{"formula": "the reaction SiH2Br* → SiH2* + Br* on Si-terminated tetragonal MoSi2(112)", "xc": "rev-vdW-DF2", "Si-Br separation at the saddle point for the dissociating bond [Å]": 2.58, "modulus of the imaginary harmonic frequency of the transition structure on a rigid slab [cm-1]": 42, "q_Bader(ads) at the TS [e]": -0.29, "change in forward activation energy on including zero-point energy [eV]": -0.02}